DFT results

- OH-terminated amorphous HfO2 (6.7 OH nm⁻²), H2O adsorbed on a full inhibitor layer of bis(dimethylamino)dimethylsilane (bound by SiMe2(NMe2)2 + H* → SiC4H12N* + C2H7N; 1.7 per nm²), 1.19 nm² cell: rev-vdW-DF2//r2SCAN+rVV10 (remark: r2SCAN+rVV10 missed its lab check on layers' densities and losses; one patch of a glass that a learned potential made) E_ads of the molecule (negative = bound) -0.57 eV
- bare W(110), MoCl5 adsorbed on a full inhibitor layer of butylphosphonic acid (bound by BuPO3H2 → PC4H10O3* + ½ H2; 5.4 per nm²), less one molecule per cell,, 1.48 nm² cell: rev-vdW-DF2//r2SCAN+rVV10 (remark: not checked against measurements; the adsorbed precursor is ionized, so this holds only at about one per cell; the reference layer relaxed to a lower form) E_ads of the molecule (negative = bound) -2.11 eV
- a-Si3N4 with 4.3 NH2/nm² and 4.3 NH/nm², RuO4 adsorbed on a full inhibitor layer of 1,2,4-triazole (bound by triazole + NH2* → C2H2N3* + NH3; 3.4 per nm²), less one molecule per cell,, 1.16 nm² cell: optB88-vdW//r2SCAN+rVV10 (remark: not checked against measurements; one patch of a glass that a learned potential made; the slab has a lower form) E_ads of the molecule (negative = bound) -0.71 eV
- bare Ru(0001), HfCl4 adsorbed on a full inhibitor layer of pentanenitrile (bound by BuCN → C5H8N* + ½ H2; 2.5 per nm²), less one molecule per cell,, 1.57 nm² cell: rev-vdW-DF2//r2SCAN+rVV10 (remark: not checked against measurements) E_ads of the molecule (negative = bound) -3.05 eV
- methylated amorphous SiO2 (a model of SiOCH), with 2.8 Si-CH3 and 1.4 OH per nm², H2 adsorbed on a full inhibitor layer of methanesulfonic acid (bound by MeSO3H + OH* → CH3SO3* + H2O; 0.7 per nm²), 1.45 nm² cell: HSE06-D3(BJ)//r2SCAN+rVV10 (remark: r2SCAN+rVV10 missed its lab check on layers' densities and losses; one patch of a glass that a learned potential made; the slab may have a lower form) E_ads of the molecule (negative = bound) -0.11 eV
- OH-terminated amorphous Al2O3 (7.2 OH nm⁻²), MoOCl4 adsorbed on a full inhibitor layer of acetic acid (bound by AcOH + OH* → C2H3O2* + H2O; 5.4 per nm²), 1.11 nm² cell: optB88-vdW//r2SCAN+rVV10 (remark: not checked against measurements; one patch of a glass that a learned potential made; the reference layer relaxed to a lower form; the slab has a lower form) E_ads of the molecule (negative = bound) -0.99 eV
- bare (110) face of molybdenum, tetrakis(dimethylamido)hafnium adsorbed, 1.12 nm² cell: rev-vdW-DF2//r2SCAN+rVV10 (remark: this method missed its lab check on desorption) E_ads of the molecule (negative = bound) -3.24 eV
- O-covered TiN(111) (1 ML O in the sites the next N layer would occupy), 1/3 of the O carrying H, (ethylcyclopentadienyl)(pyrrolyl)ruthenium adsorbed, 0.93 nm² cell: optB88-vdW//r2SCAN+rVV10 (remark: not checked against measurements) E_ads of the molecule (negative = bound) -1.47 eV
- bare Cu(111), H2 adsorbed on a full inhibitor layer of ethanethiol (bound by EtSH → C2H5S* + ½ H2; 6.1 per nm²), 1.48 nm² cell: r2SCAN+rVV10 (remark: this method missed its lab check on layers' densities and losses) E_ads of the molecule (negative = bound) -0.03 eV
- amorphous Ta2O5 with 4.7 OH per nm², bis(ethylcyclopentadienyl)ruthenium adsorbed on a full inhibitor layer of butanethiol (bound by BuSH + OH* → C4H9S* + H2O; 3.1 per nm²), 1.27 nm² cell: r2SCAN+rVV10 (remark: not checked against measurements; one patch of a glass that a learned potential made; the slab has a lower form) E_ads of the molecule (negative = bound) -0.84 eV
- OH-terminated amorphous TiO2 (4.1 OH nm⁻²), dichlorobis(cyclopentadienyl)hafnium adsorbed, 1.46 nm² cell: optB88-vdW//r2SCAN+rVV10 (remark: not checked against measurements; one patch of a glass that a learned potential made) E_ads of the molecule (negative = bound) -1.49 eV
- bare (0001) face of cobalt, bis(ethylcyclopentadienyl)ruthenium adsorbed on a full inhibitor layer of (dimethylamino)trimethylsilane (bound by SiMe3(NMe2) → SiC5H14N* + ½ H2; 2.0 per nm²), 1.47 nm² cell: optB88-vdW//r2SCAN+rVV10 (remark: not checked against measurements) E_ads of the molecule (negative = bound) -1.10 eV
- clean (001) surface of C54-TiSi2, (cyclopentadienyl)tris(dimethylamido)hafnium adsorbed, 1.57 nm² cell: RPBE//r2SCAN+rVV10 (remark: not checked against measurements; the adsorbed molecule has a nearly broken bond; the slab has a lower form) E_ads of the molecule (negative = bound) 0.78 eV
- Si0.5Ge0.5(100)-(2×1), with one H on each dimer atom, (dimethylamino)trimethylsilane adsorbed, 1.22 nm² cell: ωB97M-V//r2SCAN+rVV10 (remark: not checked against measurements; one random arrangement of the alloy) E_ads of the molecule (negative = bound) -0.54 eV